Computed values

We ran r2SCAN on Ni₁₀Ge₂BTe₃ (001) [Amm2] and found that its surface energy γ is 0.05 J m⁻². When the (100) surface of Li5Mg2Cd2ZnTe5Br5 [Pmm2] is calculated with r2SCAN, the surface energy γ is 0.27 J m⁻². When BeSnAs₂ (110) [Pna2₁] is calculated with r2SCAN (remark: may be polar), the surface energy γ is 0.75 J m⁻². When ScHfN₂ (001) [P4/nmm] is calculated with r2SCAN, the surface energy γ is 1.50 J m⁻². When RbLa₄InSb₂Te₂ (0001) [R3̄m] is calculated with r²SCAN+rVV10, the surface energy γ is 0.49 J m⁻². We ran r2SCAN on Ni₆IrZn₃Ga₂ (021̄) [P1] (nonmagnetic calculation) and found that its surface energy γ is 1.68 J m⁻². When the (110) surface of VCr2 [I4/mmm] is calculated with r2SCAN, the surface energy γ is 2.69 J m⁻². When NbPtAl (011) [Imma] is calculated with r2SCAN, the surface energy γ is 2.33 J m⁻². We ran r²SCAN+U+rVV10 on Ni(NO₃)₂·2H₂O (011) [P2₁/c] and found that its surface energy γ is 0.41 J m⁻². We ran r2SCAN on Ni₂Ir₁₁HgSn₁₂Bi₂ (0001) [R3̄m] (nonmagnetic calculation) and found that its surface energy γ is 0.38 J m⁻². When the (001) face of calcium strontium orthosilicate (SrCaSiO₄) [Pnma] is calculated with r2SCAN (remark: may be polar), the surface energy γ is 1.70 J m⁻². We ran r²SCAN+rVV10 on the (110) surface of La3CBi [Pm-3m] and found that its surface energy γ is 0.88 J m⁻². When Pt₃BiSb₂ (130) [Cmcm] is calculated with PBEsol, the surface energy γ is 0.75 J m⁻². When CrZr₂VN₄ (011̄5) [R3̄m] is calculated with r2SCAN, the surface energy γ is 1.82 J m⁻². When ordered In₀.₈Ga₀.₂As (120) [I4̄] is calculated with r²SCAN+rVV10, the surface energy γ is 0.72 J m⁻². When Fe₆Ga₅ (311̄) [C2/m] is calculated with r2SCAN, the surface energy γ is 1.74 J m⁻². We ran r²SCAN+rVV10 on Cs₅RbPtTe₂ (051) [Amm2] (remark: perhaps lowered by a distortion) and found that its surface energy γ is 0.38 J m⁻². We ran r2SCAN on the (11-20) surface of Mo3N4 [P63/m] and found that its surface energy γ is 1.29 J m⁻². When the (010) surface of Ti2CoBeAl2 [Cmcm] is calculated with r2SCAN, the surface energy γ is 2.01 J m⁻². We ran r²SCAN+rVV10 on AgCu₉Be₅Si₅Te₂₀ (122) [I4̄] (remark: may be polar) and found that its surface energy γ is 0.56 J m⁻². When KTlCS₃ (112̄) [Cc] is calculated with r²SCAN+rVV10, the surface energy γ is 0.30 J m⁻². We ran r2SCAN on the (011) face of K₂(NO₂)(NO₃) [Pmn2₁] and found that its surface energy γ is 0.19 J m⁻². We ran r2SCAN on FeNiAs (111̄) [Pm] and found that its surface energy γ is 1.12 J m⁻². We ran r2SCAN on Sc₂WAl₃ (101̄1) [R3̄m] and found that its surface energy γ is 1.82 J m⁻².